Calculated properties

Calculations on a MIM capacitor stack with an amorphous Al<sub>2</sub>O<sub>3</sub> dielectric and TiN(001) electrodes (interface 2) with LAK (remark: one small model of the interface; the same calculation in HSE06 failed its lab check) yield a SBH for electrons at the metal/oxide contact of 0.75 eV.

With r2SCAN, we obtain for a TiN(111)/a-HfO<sub>2</sub>/TiN(111) stack with 5.2 × 10¹⁴ cm⁻² of additional O (interface 1) (remark: one small model of the interface; the same calculation in HSE06 failed its lab check) a SBH for electrons at the metal/oxide contact of 0.41 eV.

With HSE06, we obtain for a stack of monoclinic ZrO2(010) between TiN(001) electrodes with 5.5 more O per nm² (interface 1) (remark: one small model of the interface; this method failed its lab check) a SBH for electrons at the metal/oxide contact of 1.68 eV.

With PBEsol, we obtain for a TaN(001)/a-SiO<sub>2</sub>/TaN(001) stack with 4.0 × 10¹⁴ cm⁻² of additional O (interface 2) (remark: one small model of the interface; the same calculation in HSE06 failed its lab check) a SBH for electrons at the metal/oxide contact of 2.58 eV.

With HSE06, we obtain for a TaN(001)/a-HfO<sub>2</sub>/TaN(001) stack with 4.8 × 10¹⁴ cm⁻² of additional O (interface 2) (remark: one small model of the interface; this method failed its lab check) a SBH for electrons at the metal/oxide contact of 1.51 eV.

With PBEsol, we obtain for a Pt(111)/a-HfO<sub>2</sub>/Pt(111) stack (interface 1) (remark: one small model of the interface; the same calculation in HSE06 failed its lab check) a SBH for electrons at the metal/oxide contact of 2.36 eV.

With LAK, we obtain for a W(110)/a-HfO<sub>2</sub>/W(110) stack (interface 1) (remark: one small model of the interface; the same calculation in HSE06 failed its lab check) a SBH for electrons at the metal/oxide contact of 1.29 eV.

Calculations on an amorphous Al<sub>2</sub>O<sub>3</sub> layer between (110)-oriented molybdenum electrodes with an added O coverage of 6.2 nm⁻² (interface 1) with HSE06 (remark: one small model of the interface; this method failed its lab check) yield a SBH for electrons at the metal/oxide contact of 1.79 eV.

With HSE06, we obtain for a stack of amorphous HfO2 between Ti3AlC(001) electrodes (interface 2) (remark: one small model of the interface; run without spin; this method failed its lab check) a SBH for electrons at the metal/oxide contact of 0.87 eV.

With PBEsol, we obtain for a stack of orthorhombic Hf0.5Zr0.5O2 between W(001) electrodes (interface 1) (remark: one small model of the interface; the same calculation in HSE06 failed its lab check) a SBH for electrons at the metal/oxide contact of 0.59 eV.

Calculations on an amorphous SiO<sub>2</sub> layer between (110)-oriented molybdenum electrodes with an added O coverage of 1.8 nm⁻² (interface 1) with PBEsol (remark: one small model of the interface; the same calculation in HSE06 failed its lab check) yield a SBH for electrons at the metal/oxide contact of 2.35 eV.

With LAK, we obtain for a stack of amorphous SiO2 between TiN(001) electrodes with 1.7 more O per nm² (interface 1) (remark: one small model of the interface; the same calculation in HSE06 failed its lab check) a SBH for electrons at the metal/oxide contact of 2.20 eV.

With r2SCAN, we obtain for a Pt(111)/a-SiO<sub>2</sub>/Pt(111) stack (interface 1) (remark: one small model of the interface; the same calculation in HSE06 failed its lab check) a SBH for electrons at the metal/oxide contact of 3.50 eV.

Calculations on an amorphous SiO<sub>2</sub> layer between (0001)-oriented ruthenium electrodes with an added O coverage of 1.1 nm⁻² (interface 1) with r2SCAN (remark: one small model of the interface; the same calculation in HSE06 failed its lab check) yield a SBH for electrons at the metal/oxide contact of 3.07 eV.

With HSE06, we obtain for a MIM capacitor stack with an amorphous Al<sub>2</sub>O<sub>3</sub> dielectric and TaN(001) electrodes (interface 2) (remark: one small model of the interface; this method failed its lab check) a SBH for electrons at the metal/oxide contact of 0.92 eV.

Calculations on a stack of monoclinic HfO2(001) between TaC(001) electrodes (interface 2) with r2SCAN (remark: one small model of the interface; the same calculation in HSE06 failed its lab check) yield a SBH for electrons at the metal/oxide contact of 0.68 eV.